2H-tungsten diselenide (space group P6<sub>3</sub>/mmc), In-for-W substitution (InW), at the chemical-potential limit giving the lowest formation energy, Δμ(In) = -1.68 eV, Δμ(W) = -1.83 eV (elemental references) by r2SCAN+rVV10 with HSE06 band edges (remark: not checked against measurements) => formation energy with Fermi level at valence band top (charge +1) 3.80 eV, formation energy with Fermi level at valence band top (charge 0) 3.68 eV, formation energy with Fermi level at valence band top (charge -1) 4.31 eV, formation energy with Fermi level at valence band top (charge -2) 5.42 eV, formation energy with Fermi level at valence band top (charge -3) 6.95 eV, formation energy with Fermi level in mid gap 3.56 eV
ferroelectric orthorhombic zirconium dioxide, Er-for-Zr substitution (ErZr), at the chemical-potential limit giving the lowest formation energy, Δμ(Er) = -8.12 eV, Δμ(Zr) = -8.99 eV (elemental references) by r2SCAN with HSE06 band edges (remark: the guest's 4f shell is frozen; not checked against measurements) => formation energy with Fermi level at valence band top (charge +1) 1.08 eV, formation energy with Fermi level at valence band top (charge -1) 2.55 eV, formation energy with Fermi level in mid gap -0.20 eV
wurtzite ZnO (space group P63mc), K on Zn's site, in the growth that favours it most, with chemical potentials relative to the elements of -1.68 eV for K and -2.18 eV for Zn by r2SCAN with HSE06 band edges (remark: not converged with the cell's size; not checked against measurements) => formation energy with Fermi level at valence band top (charge +1) 3.66 eV, formation energy with Fermi level at valence band top (charge -1) 3.28 eV, formation energy with Fermi level in mid gap 2.01 eV
CuAu-ordered GaAlAs2 (space group P-4m2), interstitial Cl, an ordered alloy, in the growth that favours it most, with chemical potentials relative to the elements of -1.96 eV for Cl by r2SCAN with HSE06 band edges (remark: a lower state may be missing; not checked against measurements) => formation energy with Fermi level at valence band top (charge +1) 2.75 eV, formation energy with Fermi level at valence band top (charge 0) 3.96 eV, formation energy with Fermi level at valence band top (charge -1) 4.64 eV, formation energy with Fermi level in mid gap 3.67 eV
Al7BN8 (space group Cm), Sb on Al's site, an ordered alloy, on the 4b site with 4 N neighbours at a mean 1.90 Å, in the growth that favours it most, with chemical potentials relative to the elements of 0 eV for Sb and -2.23 eV for Al by r2SCAN with HSE06 band edges (remark: the host itself is unstable; the chemical potentials are unsure; not checked against measurements) => formation energy with Fermi level at valence band top (charge +2) -1.32 eV, formation energy with Fermi level at valence band top (charge +1) 1.44 eV, formation energy with Fermi level at valence band top (charge 0) 4.39 eV, formation energy with Fermi level at valence band top (charge -1) 9.11 eV, formation energy with Fermi level at valence band top (charge -2) 13.43 eV, formation energy with Fermi level at valence band top (charge -3) 18.50 eV
zinc-blende GeSi, vanadium-for-Ge substitution, at the chemical-potential limit giving the lowest formation energy, Δμ(V) = -1.39 eV, Δμ(Ge) = 0 eV (elemental references) by r2SCAN with HSE06 band edges (remark: the defect may not keep this charge in a larger cell; not checked against measurements) => formation energy with Fermi level at valence band top (charge +1) 3.94 eV
indium gallium zinc oxide (space group R3m), Nb-for-Zn substitution (NbZn), at the chemical-potential limit giving the lowest formation energy, Δμ(Nb) = -2.75 eV, Δμ(Zn) = -0.21 eV (elemental references) by r2SCAN with HSE06 band edges (remark: an unsure finite-size correction; not checked against measurements) => formation energy with Fermi level at valence band top (charge +3) -7.26 eV, formation energy with Fermi level in mid gap -2.72 eV
zinc-blende boron phosphide (space group F-43m), Ga-for-B substitution (GaB), at the chemical-potential limit giving the lowest formation energy, Δμ(Ga) = -0.35 eV, Δμ(B) = -0.26 eV (elemental references) by r2SCAN with HSE06 band edges (remark: not checked against measurements) => formation energy with Fermi level at valence band top (charge 0) 2.12 eV, formation energy with Fermi level in mid gap 2.12 eV
low quartz (silica), Pt-for-Si substitution (PtSi), using elemental reference phases for the atomic chemical potentials by hybrid DFT (HSE06) (remark: a hybrid suits this metal reservoir poorly; not checked against measurements) => formation energy with Fermi level at valence band top (charge -4) 34.75 eV
hexagonal boron nitride, Fe at an interstitial site (Fe<sub>i</sub>), growth conditions chosen to minimise the dopant's formation energy, Fe chemical potential 0 eV referenced to the element by r2SCAN+rVV10 with HSE06 band edges (remark: a lower state may be missing; not checked against measurements) => formation energy with Fermi level at valence band top (charge +1) 0.86 eV, formation energy with Fermi level at valence band top (charge 0) 3.85 eV, formation energy with Fermi level at valence band top (charge -1) 9.36 eV, formation energy with Fermi level in mid gap 3.62 eV
normal spinel magnesium aluminate, Mo-for-Mg substitution (MoMg), using elemental reference phases for the atomic chemical potentials by hybrid DFT (HSE06) (remark: a hybrid suits this metal reservoir poorly; not checked against measurements) => formation energy with Fermi level at valence band top (charge 0) 7.02 eV, formation energy with Fermi level at valence band top (charge -1) 13.18 eV, formation energy with Fermi level at valence band top (charge -2) 20.18 eV
α-silicon nitride (space group P31c), Pt at an interstitial site (Pt<sub>i</sub>), growth conditions chosen to minimise the dopant's formation energy, Pt chemical potential -0.36 eV referenced to the element by r2SCAN with HSE06 band edges (remark: a lower state may be missing; an unsure finite-size correction; not checked against measurements) => formation energy with Fermi level at valence band top (charge +3) 1.48 eV, formation energy with Fermi level at valence band top (charge +2) 1.30 eV, formation energy with Fermi level at valence band top (charge -4) 25.69 eV
rhombohedral bismuth telluride, B-for-Te substitution (BTe), at the 6c position surrounded by 3 Bi and 2 Te atoms at 3.36 Å on average, optimal growth conditions for incorporation there, with B and Te chemical potentials of 0 and -0.45 eV referenced to the pure elements by r2SCAN+rVV10 with HSE06 band edges (remark: not checked against measurements) => formation energy with Fermi level at valence band top (charge +3) 2.52 eV, formation energy with Fermi level at valence band top (charge +2) 3.10 eV, formation energy with Fermi level at valence band top (charge +1) 3.53 eV, formation energy with Fermi level at valence band top (charge -1) 3.94 eV, formation energy with Fermi level at valence band top (charge -2) 4.57 eV, formation energy with Fermi level at valence band top (charge -3) 5.51 eV
zinc-blende GaAs (space group F-43m), interstitial Mg, in the growth that favours it most, with chemical potentials relative to the elements of -0.72 eV for Mg by r2SCAN with HSE06 band edges (remark: a lower state may be missing; not checked against measurements) => formation energy with Fermi level at valence band top (charge +2) 0.62 eV, formation energy with Fermi level in mid gap 1.98 eV
rhombohedral yttrium oxyfluoride (space group R-3m), B-for-F substitution (BF), at the chemical-potential limit giving the lowest formation energy, Δμ(B) = -0.64 eV, Δμ(F) = -5.94 eV (elemental references) by r2SCAN with HSE06 band edges (remark: not checked against measurements) => formation energy with Fermi level at valence band top (charge -3) 21.42 eV
copper(I) oxide (space group Pn-3m), Y-for-Cu substitution (YCu), at the chemical-potential limit giving the lowest formation energy, Δμ(Y) = -7.33 eV, Δμ(Cu) = 0 eV (elemental references) by r2SCAN with HSE06 band edges (remark: not converged with the cell's size; not checked against measurements) => formation energy with Fermi level at valence band top (charge +2) 1.97 eV, formation energy with Fermi level in mid gap 4.00 eV
In<sub>3</sub>AlAs<sub>4</sub> (space group P-43m), Si-for-In substitution (SiIn), ordered alloy, under the most favorable growth conditions for the defect, Δμ_Si = -0.14 eV and Δμ_In = -0.64 eV relative to the elemental phases by r2SCAN+rVV10 with HSE06 band edges (remark: not checked against measurements) => formation energy with Fermi level at valence band top (charge +1) -0.34 eV, formation energy with Fermi level in mid gap 0.18 eV
cubic boron arsenide (space group F-43m), Ta at an interstitial site (Ta<sub>i</sub>), growth conditions chosen to minimise the dopant's formation energy, Ta chemical potential -1.83 eV referenced to the element by r2SCAN with HSE06 band edges (remark: a lower state may be missing; not checked against measurements) => formation energy with Fermi level at valence band top (charge +2) 6.86 eV, formation energy with Fermi level at valence band top (charge +1) 6.96 eV, formation energy with Fermi level at valence band top (charge 0) 7.97 eV, formation energy with Fermi level at valence band top (charge -1) 9.50 eV, formation energy with Fermi level in mid gap 7.88 eV
tungsten(VI) oxide (space group P2<sub>1</sub>/c), Ru-for-W substitution (RuW), at the chemical-potential limit giving the lowest formation energy, Δμ(Ru) = -1.39 eV, Δμ(W) = -5.96 eV (elemental references) by r2SCAN with HSE06 band edges (remark: not checked against measurements) => formation energy with Fermi level at valence band top (charge +2) -0.22 eV, formation energy with Fermi level at valence band top (charge +1) 0.90 eV, formation energy with Fermi level at valence band top (charge 0) 2.18 eV, formation energy with Fermi level at valence band top (charge -1) 3.75 eV, formation energy with Fermi level at valence band top (charge -2) 5.90 eV, formation energy with Fermi level in mid gap 2.18 eV
4H-silicon carbide (space group P6<sub>3</sub>mc), Ge-for-Si substitution (GeSi), site 2b, first shell 4 × C at 1.89 Å on average, in the dopant's best-case growth limit, with Ge at 0 eV and Si at -0.59 eV versus their elemental reference phases by r2SCAN with HSE06 band edges (remark: not checked against measurements) => formation energy with Fermi level at valence band top (charge 0) 0.80 eV, formation energy with Fermi level in mid gap 0.80 eV
B-tantala (space group C2/c), P at an interstitial site (P<sub>i</sub>), growth conditions chosen to minimise the dopant's formation energy, P chemical potential -0.21 eV referenced to the element by r2SCAN with HSE06 band edges (remark: a lower state may be missing; an unsure finite-size correction; not checked against measurements) => formation energy with Fermi level at valence band top (charge +5) -13.77 eV, formation energy with Fermi level in mid gap -1.92 eV
romarchite (tin monoxide), Au at an interstitial site (Au<sub>i</sub>), growth conditions chosen to minimise the dopant's formation energy, Au chemical potential -0.32 eV referenced to the element by r2SCAN+rVV10 with HSE06 band edges (remark: an unsure finite-size correction; a lower state may be missing; not checked against measurements) => formation energy with Fermi level at valence band top (charge +1) 2.19 eV, formation energy with Fermi level in mid gap 2.33 eV
wurtzite beryllium oxide, Ge-for-Be substitution (GeBe), at the chemical-potential limit giving the lowest formation energy, Δμ(Ge) = 0 eV, Δμ(Be) = -3.18 eV (elemental references) by r2SCAN with HSE06 band edges (remark: an unsure finite-size correction; not checked against measurements) => formation energy with Fermi level at valence band top (charge +2) -4.70 eV, formation energy with Fermi level at valence band top (charge -3) 29.07 eV, formation energy with Fermi level in mid gap 4.86 eV
indium nitride, Al-for-In substitution (AlIn), at chemical potentials of -3.06 eV (Al) and 0 eV (In) with respect to the elemental reference phases by r2SCAN with HSE06 band edges (remark: an unsure finite-size correction; not checked against measurements) => formation energy with Fermi level at valence band top (charge 0) 0.45 eV, formation energy with Fermi level in mid gap 0.45 eV
alpha-quartz germania (space group P3<sub>1</sub>21), As at an interstitial site (As<sub>i</sub>), growth conditions chosen to minimise the dopant's formation energy, As chemical potential 0 eV referenced to the element by r2SCAN with HSE06 band edges (remark: a lower state may be missing; not checked against measurements) => formation energy with Fermi level at valence band top (charge +1) -0.51 eV, formation energy with Fermi level at valence band top (charge 0) 3.85 eV, formation energy with Fermi level at valence band top (charge -1) 7.90 eV, formation energy with Fermi level in mid gap 2.23 eV
rutile SnO2 (space group P42/mnm), interstitial W, in the growth that favours it most, with chemical potentials relative to the elements of -0.93 eV for W by r2SCAN with HSE06 band edges (remark: a lower state may be missing; an unsure finite-size correction; the guest may have taken a host atom's site; not checked against measurements) => formation energy with Fermi level at valence band top (charge +6) -7.10 eV
germanium, substitutional Br dopant (BrGe), at the chemical-potential limit giving the lowest formation energy, Δμ(Br) = -1.08 eV, Δμ(Ge) = 0 eV (elemental references) by r2SCAN with HSE06 band edges (remark: an unsure finite-size correction; not checked against measurements) => formation energy with Fermi level at valence band top (charge +2) 3.45 eV, formation energy with Fermi level at valence band top (charge +1) 3.49 eV, formation energy with Fermi level at valence band top (charge 0) 3.90 eV, formation energy with Fermi level in mid gap 3.87 eV
B-niobium(V) oxide, Mo at an interstitial site (Mo<sub>i</sub>), growth conditions chosen to minimise the dopant's formation energy, Mo chemical potential 0 eV referenced to the element by r2SCAN with HSE06 band edges (remark: a lower state may be missing; the guest may have taken a host atom's site; an unsure finite-size correction; not checked against measurements) => formation energy with Fermi level at valence band top (charge +5) -14.03 eV
aluminum arsenide, Si-for-As substitution (SiAs), at the chemical-potential limit giving the lowest formation energy, Δμ(Si) = 0 eV, Δμ(As) = -1.25 eV (elemental references) by r2SCAN with HSE06 band edges (remark: the defect may not keep this charge in a larger cell; not checked against measurements) => formation energy with Fermi level at valence band top (charge +1) 1.47 eV
zinc-blende InAs (space group F-43m), F on As's site, in the growth that favours it most, with chemical potentials relative to the elements of -3.79 eV for F and -0.72 eV for As by r2SCAN+rVV10 with HSE06 band edges (remark: not checked against measurements) => formation energy with Fermi level at valence band top (charge 0) 1.53 eV
sapphire (aluminum oxide), Ru-for-Al substitution (RuAl), using elemental reference phases for the atomic chemical potentials by hybrid DFT (HSE06) (remark: an unsure finite-size correction; a hybrid suits this metal reservoir poorly; not checked against measurements) => formation energy with Fermi level at valence band top (charge -5) 41.78 eV
hexagonal molybdenum disilicide, Ge-for-Si substitution (GeSi), at the chemical-potential limit giving the lowest formation energy, Δμ(Ge) = -0.11 eV, Δμ(Si) = -0.49 eV (elemental references) by r2SCAN with HSE06 band edges (remark: an unsure finite-size correction; the defect may not keep this charge in a larger cell; not checked against measurements) => formation energy with Fermi level at valence band top (charge -2) 2.30 eV